DFT results

HCOO adsorbed on Ru(0001) precovered with 1.3 dmpd per nm² (1.59 nm² cell, dmpd: 2,4-dimethylpentadienyl) was studied in optB88-vdW//rev-vdW-DF2 (remark: the same calculation in rev-vdW-DF2 missed its lab check on clean surfaces; the clean surface's cell may differ in width), where its change in adsorbate binding energy from the clean surface (positive = weakened, negative = strengthened) equals -0.11 eV.
Within RPBE//rev-vdW-DF2, NO coadsorbed with EtCp on Ir(111) (EtCp preadsorbed at 1.9 nm⁻²) (cell cross-section 1.61 nm^2) (remark: the same calculation in rev-vdW-DF2 missed its lab check on clean surfaces; the layer rearranges into a lower form than its reference; the clean surface's cell may differ in width) is found to have a change in adsorbate binding energy from the clean surface (positive = weakened, negative = strengthened) of 0.04 eV.
Within RPBE//rev-vdW-DF2, Si2H6 adsorbed on Co/Si-terminated CoSi(100) precovered with 4.3 PF3 per nm² (1.17 nm² cell) (remark: the same calculation in rev-vdW-DF2 missed its lab check on clean surfaces; an adsorbed state may be short-lived; it may split as it lands) is found to have a change in adsorbate binding energy from the clean surface (positive = weakened, negative = strengthened) of 1.37 eV.
Within optB88-vdW//rev-vdW-DF2, HI adsorbed on Mo(110) precovered with 5.3 I per nm² (1.12 nm² cell) (remark: the same calculation in rev-vdW-DF2 missed its lab check on clean surfaces; an adsorbed state may be short-lived) is found to have a change in adsorbate binding energy from the clean surface (positive = weakened, negative = strengthened) of 0.36 eV.
Within r2SCAN+rVV10//rev-vdW-DF2, OH on Rh(211) at an initial Cp coverage of 1.7 nm⁻² (cell cross-section 1.78 nm^2) (remark: the same calculation in rev-vdW-DF2 missed its lab check on clean surfaces; the search may have missed a lower arrangement of the layer; the slab's lower magnetic state isn't used; the clean surface's cell may differ in width) is found to have a change in adsorbate binding energy from the clean surface (positive = weakened, negative = strengthened) of 0.04 eV.
SiHI2 on NiSi(111) (Ni/Si termination) precovered by 1-dimethylamino-2-propoxide at 1.9 per nm² (1.54 nm² cell, dmap: 1-dimethylamino-2-propoxide) was studied in optB88-vdW//rev-vdW-DF2 (remark: the same calculation in rev-vdW-DF2 missed its lab check on clean surfaces; an adsorbed state may be short-lived; the layer has a lower arrangement that the search missed; the clean surface's cell may differ in width), where its change in adsorbate binding energy from the clean surface (positive = weakened, negative = strengthened) equals -0.11 eV.
Si2Cl6 adsorbed on Si-terminated CoSi2(111) precovered with 2.7 Me-amd per nm² (1.49 nm² cell, Me-amd: N,N'-dimethylacetamidinate) was studied in rev-vdW-DF2 (remark: this method missed its lab check on clean surfaces; the layer has a lower arrangement that the search missed; the clean surface's cell may differ in width), where its change in adsorbate binding energy from the clean surface (positive = weakened, negative = strengthened) equals -0.07 eV.
Within RPBE//rev-vdW-DF2, Al(CH3CH(CH2)CH3)3 adsorbed on Al/Sc-terminated Al3Sc(111) precovered with 3.4 N(CH3)2 per nm² (2.03 nm² cell) (remark: the same calculation in rev-vdW-DF2 missed its lab check on clean surfaces; it binds differently on the clean surface) is found to have a change in adsorbate binding energy from the clean surface (positive = weakened, negative = strengthened) of 0.10 eV.
Within optB88-vdW//rev-vdW-DF2, an AlH(CH3) adsorbate on Al-terminated Al3Ti(110) bearing 15.0 F atoms nm⁻² (cell cross-section 1.4 nm^2) (remark: the same calculation in rev-vdW-DF2 missed its lab check on clean surfaces; the surface itself rearranges; the layer has a lower arrangement that the search missed; may include a further rebuilding of the surface; it binds differently on the clean surface) is found to have a change in adsorbate binding energy from the clean surface (positive = weakened, negative = strengthened) of -0.21 eV.